Simulation summary

According to DFT-r2SCAN, Hf<sub>4</sub>TaZn<sub>3</sub> in P4/mmm, #123 has an elastic constant C<sub>11</sub> of 150 GPa, an elastic constant C<sub>12</sub> of 122 GPa, an elastic constant C<sub>13</sub> of 116 GPa, an elastic constant C<sub>33</sub> of 150 GPa, an elastic constant C<sub>44</sub> of 94.0 GPa and an elastic constant C<sub>66</sub> of 71.1 GPa.

According to DFT-r2SCAN, Ti<sub>4</sub>FeN<sub>2</sub> in Cmcm, #63 has an elastic constant C<sub>44</sub> of 127 GPa, an elastic constant C<sub>55</sub> of 148 GPa and an elastic constant C<sub>66</sub> of 158 GPa.